## α-cristobalite SiO2(101) with 4.9 single silanols per nm², band of the Si-O stretch of O bonded to Hf and Si (mixed with the Hf-O stretch of O bonded to Hf and Si; one mode per cell) at the reacting site after the step O-HfCl3* + H2O2 → O-HfCl2(OOH)* + HCl (earlier: HfCl4 binds at O-H and loses Cl as HCl), 1.6 nm² cell
HSE06-D3(BJ) results
remark: the product may have lower forms
average length of the stretching bonds: 1.616 Å